{"formula": "a-InGaZnO4 at a low density of 4.75 g/cm³", "case": "H atom (neighbours Ga at 1.60 Å (which has 3 O), Zn at 1.77 Å (3 O); nearest O at 2.76 and 2.77 Å) at an O vacancy holding one H (charge -1; as H on metal; the missing O was bonded to 1 Ga and 3 Zn; nearest metals Ga at 1.7 Å, Zn at 1.8 Å, Zn at 2.1 Å, Ga at 3.7 Å and In at 3.7 Å)", "xc": "HSE06 on r2SCAN geometries", "remark": "such values missed their lab check, which had only other elements; a learned potential made the glass; it may ionize in a larger cell; metals trap two of the electrons, and in HSE06 such forms are almost never as stable as charge +1", "²H quadrupolar coupling constant (C_Q) [MHz]": 0.076, "electric-field-gradient (EFG) asymmetry η": 0.31}